{"compound": "a-InGaZnO4 (cooling rate 270 K/ps)", "system": "O atom (bonded to 1 Ga and 2 Zn; to 1 In, 1 Ga and 2 Zn without the defect; 2.52 Å from the defect) at an O vacancy (charge +2; the missing O was bonded to 1 Ga and 2 Zn; nearest metals Zn at 2.2 Å, Zn at 2.4 Å, Ga at 2.5 Å, Ga at 2.7 Å and Ga at 2.7 Å)", "method": "r2SCAN", "remark": "such values missed their lab check; a learned potential made the glass; includes a lasting rearrangement of the glass; the sign means little, as η is near 1", "¹⁷O quadrupole coupling constant (C_Q) [MHz]": -4.29, "ηQ": 0.97}
{"compound": "amorphous In-Ga-Zn-O (In:Ga:Zn = 3:1:1)", "system": "O atom (bonded to 2 In, 1 Ga and 1 Zn at 1.86 to 2.24 Å), defect-free, quenched sample 2", "method": "HSE06 on r2SCAN geometries", "remark": "such values missed their lab check; a learned potential made the glass", "¹⁷O quadrupole coupling constant (C_Q) [MHz]": -2.19}
{"compound": "amorphous In-Ga-Zn-O (In:Ga:Zn = 5:1:3)", "system": "O atom (bonded to 2 In and 2 Zn; 2.90 Å from the defect) at interstitial H (charge -1; as a hydroxyl; nearest metals Zn at 2.4 Å, In at 2.6 Å, Zn at 2.6 Å, In at 2.7 Å and Zn at 2.9 Å)", "method": "HSE06 on r2SCAN geometries", "remark": "such values missed their lab check; a learned potential made the glass; it may ionize in a larger cell; metals trap two of the electrons, and in HSE06 such forms are almost never as stable as charge +1; includes a lasting rearrangement of the glass", "¹⁷O quadrupole coupling constant (C_Q) [MHz]": -2.17}
{"compound": "amorphous In-Ga-Zn-O (In:Ga:Zn = 2:1:2)", "system": "O atom (bonded to 3 In and 1 Zn; 3.22 Å from the defect) at an O vacancy (charge +2; the missing O was bonded to 1 In and 2 Ga; nearest metals Ga at 2.6 Å, In at 2.7 Å, Ga at 2.8 Å, Zn at 3.3 Å and Ga at 3.3 Å)", "method": "r2SCAN", "remark": "such values missed their lab check; a learned potential made the glass", "¹⁷O quadrupole coupling constant (C_Q) [MHz]": 3.14, "ηQ": 0.71}